[r2SCAN] ZnP4O11 (P-1): net moment = 0.0 μB per atom